Simulation summary

At the r2SCAN+rVV10 level, Na₂TlReCl₈ (P2/m) shows a distance to the next valence band of its spin of 0.48 eV.

According to DFT-r2SCAN, Ag₇Zn₃ (C2/m) has an energy of formation of -0.02 eV per atom.

At the r2SCAN+rVV10 level, Cs3LaDy2Se6 (C2/m) shows a distance to the next valence band of 0.00 eV.

According to DFT-r2SCAN, Sc₂NiIrIn₄ (Amm2) has an interband ε2 (0.5 eV) of 59, an interband ε2 (0.75 eV) of 38, an interband ε2 (1 eV) of 30, an interband ε2 (1.25 eV) of 27, an interband ε2 (1.5 eV) of 24 and an interband ε2 (2 eV) of 19.

At the DFT-r2SCAN level, La₂Pd₆As (C2/m) shows an energy of formation of -0.82 eV per atom.

At the DFT-r2SCAN level, Sc3NiCu2Al3 (P-62m) shows a colour CIELAB (L*) of 80, a colour CIELAB (a*) of 1, a colour CIELAB (b*) of 3 and a colour CIELAB (C*) of 3.

At the DFT-r2SCAN level, VMoPd₄ (P4/mmm) shows a mean Bader charge (V) of 1.08 e, a mean Bader charge (Mo) of 0.74 e and a mean Bader charge (Pd) of -0.45 e.

At the DFT-r2SCAN level, MgPt₂Zn₃ (P6/mmm) shows a states at Fermi level with spin-orbit coupling of 0.32 per eV per atom and a cohesive energy with spin-orbit coupling of 3.26 eV/atom.